| Crystal | Space group | System | Functional | Remark | Result |
|---|---|---|---|---|---|
| an O vacancy near the interface of amorphous Al2O3 on amorphous In3GaZn2O8 | - | 0.1 Å into the amorphous In3GaZn2O8 from interface 1, at a site bonded to 1 Al + 1 Ga + 1 In | r2SCAN | one site in one model; shallow levels aren't counted; a lower structure may be missing | q for E$_{VBM}$ ≤ E$_{F}$ ≤ E$_{CBM}$ in a-In$_{3}$GaZn$_{2}$O$_{8}$ 2 e |
| Lu-doped InGaZnO$_{4}$ (R3m, 25% of Zn sites substituted, 3.1×10²¹ cm⁻³) | - | periodically doped crystal, Ga and Zn segregated by layer, neutral dopants, cell held at the pristine r2SCAN size and shape, no spin-orbit interaction | r2SCAN | not checked against measurements | dopant scattering strength for electrons 2.69 eV from the band edge at scattering vector 1.12 Å⁻¹, as rms matrix element times cell volume 22 eV Å³ |
| β-Si3N4 | P63/m | C on Si's site next to C on Si's site, charge -4, C1 but nearly Cs symmetry, local vibrational mode: the 2nd highest of 5 found about its light atoms | r2SCAN | the structure may be metastable in r2SCAN; further local modes may be missing | harmonic vibrational frequency shift on substituting ¹³C for both ¹²C atoms of the defect -36.7 cm-1; change in harmonic vibrational frequency upon ¹⁵N labeling of one ¹⁴N located 1.19 Å from the C of the defect -14.4 cm-1 |
| AlMe2Cl adsorbed on bare wurtzite ZnO(10-10) | - | coverage 0.75 per nm², reacted: split into AlCH3Cl (on O and Zn) and CH3 (on Zn), 1 Al-C bond opened | RPBE-D3//r²SCAN+rVV10 | not checked against measurements; counts from the monomer, though the vapour can be largely dimers; other products may be lower | reaction energy for chemisorption from the gas, with reaction at the surface (negative = exothermic) -3.25 eV |